According to LDA, Au2RbAsSe4 in No. 23 (at 1.5 gigapascals) (remark: doubtful: it relaxed to a cell whose proportions differ from the given one's by over 8%) has a calculated band-gap energy of 0.00 eV.

According to CAM-B3LYP+SOC, ordered Mg0.25Hg0.75S0.5Se0.5 in No. 160 (keeping the MgCd3S2Se2 lattice) has a calculated band-gap energy of 2.67 eV.

At the r²SCAN level, cadmium selenide (CdSe) in No. 59 shows a calculated band-gap energy of 1.14 eV. Experimentally, CdSe (hexagonal, point group 6mm) has a band gap of 1.67 eV (single crystal, 298 K, direct).

According to HSE06, Zr4CN3 in No. 164 has a calculated band-gap energy of 0.00 eV.

According to mBEEF, P2Se in P21/m (-1.5% biaxial strain in the (001) plane) has a calculated band-gap energy of 0.52 eV.

According to HSE06, ordered CsBa0.5Sr0.5As0.5Sb0.5 in No. 25 has a calculated band-gap energy of 1.52 eV.

According to PBEsol, ordered ScP0.25As0.75 in No. 65 (uniaxially strained by +3% along [010], zero transverse strain) has a calculated band-gap energy of 0.00 eV.

According to rVV10, ordered PbS0.2Te0.8 in No. 160 (remark: doubtful: it relaxed to a cell whose proportions differ from the given one's by over 8%) has a calculated band-gap energy of 0.29 eV.

According to r²SCAN, PbFrF3 in No. 221 has a calculated band-gap energy of 3.25 eV.

According to HSE06, aluminum vanadate (AlVO4) in No. 216 has a calculated band-gap energy of 5.05 eV.

At the HSE06 level, NaTlSeS2 in Cc shows a calculated band-gap energy of 1.52 eV.

At the r²SCANh level, ordered Mg2Ta0.5Nb0.5N3 in No. 8 shows a calculated band-gap energy of 3.88 eV.